Computed values

## Sr2Pt7AlAs3 (space group I-4m2), (001) surface
DFT-r2SCAN results
surface energy γ: 1.08 J/m^2

## NbVO2Cl4 (space group P1)
DFT-r2SCAN results
theoretical smallest direct band-gap energy Eg,dir: 1.13 eV

## DyCuIn (space group P-62m)
DFT-r2SCAN results
crystal density: 9.12 g/cm³
decomposition energy ΔEd (compound minus competing phases): -35 meV per atom
N(EF): 0.36 per eV per atom

## PdCdAs (space group I4/mmm)
r2SCAN with the coupling to phonons results
Sommerfeld constant γ from r2SCAN: 2.53 mJ/(mol K²)

## CoNiSi4 (space group P4/mmm)
DFT-r2SCAN results
bulk modulus B0: 189 GPa

## lithium superoxide (LiO2) (space group P6_3/mmc)
DFT-r2SCAN results
crystal density: 2.40 g/cm³
decomposition energy ΔEd (compound minus competing phases): 42 meV per atom
cohesive energy: 3.41 eV per atom
N(EF): 0.27 per eV per atom

## Ga2Al3Ge10P5 (space group Pmm2)
DFT-r2SCAN results
E_f: -0.30 eV per atom

## iron iodate (Fe(IO3)3) (space group P6_3)
PBEsol+U results
highest piezoelectric coupling k² for thickness-shear vibration: 37.1 %
maximum e31,f: 0.34 C/m²
(e31,f²/ε)_max: 0.7 GPa